Computed values

BN (F-43m), C on N's site next to C on N's site, charge -1, spin 1/2, about C2v symmetry, nucleus: B with 3 N at 1.56 to 1.59 Å and 1 C at 1.61 Å, 1.61 Å from the atom with the most spin, mean of 2 alike by DD-PBE0 on HSE06 geometries → ¹¹B Fermi contact term A_iso 40.9 MHz, axial part b of the boron-11 hyperfine tensor (where A∥ = a + 2b) 8.23 MHz, boron-11 quadrupole coupling constant (QCC) -0.88 MHz, spin density integrated over the atom's Voronoi cell 0.069 electrons